DFT results

[PBEsol+D3] Zn3Te2Cl2 [I213]: shear modulus (Hill average) = 13.56 GPa, Young's modulus (Hill average) = 36.31 GPa, elastic constant C11 = 58.64 GPa, elastic constant C12 = 27.09 GPa, elastic constant C44 = 12.25 GPa
[r²SCAN+D3(BJ)] Al2Ge2O7 [C2/m]: energy of formation = -2.41 eV per atom
[BEEF-vdW] Mo₈W₂NbTa [P-1]: density of states within about 0.4 eV of the Fermi level = 0.531 states/eV per atom
[mBEEF] InCuHf [P6₃mc]: volume = 18.2 Å³ per atom
[HSE] ScRb₂CsP₂O₈ [P-3m1]: theoretical band gap = 6.19 eV
[r²SCAN] GaIn₃Y₄Se₂ [Pm], under uniaxial strain of +2.4% in the [010] direction: lowest optical phonon at the zone centre (negative if imaginary) = 57.94 cm⁻¹
[PET-MAD-S 1.6 (machine-learned potential)] Rb3In2I5 [C2/m]: shear modulus (Hill average) = 5.51 GPa, Young's modulus (Hill average) = 14.18 GPa, Poisson's ratio (Hill average) = 0.287, longitudinal speed of sound in a polycrystal = 2.158 km/s, transverse speed of sound in a polycrystal = 1.180 km/s, elastic Debye temperature = 108.5 K
[r²SCAN] Al₄InP₅ [R3m], (0001) biaxial strain, ε = +1%: theoretical band gap = 1.51 eV